Q: What does r²SCAN give for HgUO4 (space group No. 14)?
A: The magnetic moment is 0.00 μB/atom.

Q: What does r²SCAN give for Sc7GeN5 (space group No. 99) (no spin)?
A: The volume is 13.5 Å³/atom.

Q: What does r²SCAN+rVV10 give for vanadium pentoxide (V2O5) (space group No. 12)?
A: The depth of the self-trapped hole's level is 1.04 eV and the hole self-trapping energy is 0.32 eV.

Q: What does r²SCAN give for BaBeO2 (space group R-3c)?
A: The volume is 15.2 Å³/atom.

Q: What does r²SCAN+rVV10 give for Ag3Al5S9(010) surface (space group No. 9)?
A: The ionization potential is 5.99 eV.

Q: What does HSE give for Y6Zr3O13Cl2F2 (space group R-3m)?
A: The computed band gap is 3.74 eV.

Task: estimate the HSE result for NaWS4 (space group P2).
Answer: computed least direct gap 2.30 eV and computed band gap with spin-orbit coupling 2.08 eV

Q: What does HSE give for LaAl3O6 (space group No. 15)?
A: The volume is 13.1 Å³/atom.